DFT results

| Formula | System | Functional | Effective coordination number of P | Mean bond length around P [Å] | Effective coordination number of O | Mean bond length around O [Å] |
|---|---|---|---|---|---|---|
| antipolar orthorhombic (Pbca) Hf0.5Zr0.5O2 co-doped with 9.38 cat.% Y and 9.38 cat.% P | fully relaxed Hf13Zr13Y3P3O64 supercell, one special quasi-random structure | r²SCAN+rVV10 | 3.9 | 1.558 | 2.9 | 2.022 |
| Sc/P co-doped tetragonal Hf0.5Zr0.5O2 (P42/nmc) with 3.12% Sc and 3.12% P on the cation sites | fully relaxed Hf15Zr15ScPO64 supercell, one special quasi-random structure | r²SCAN+rVV10 | 4.0 | 1.565 | 3.2 | 2.103 |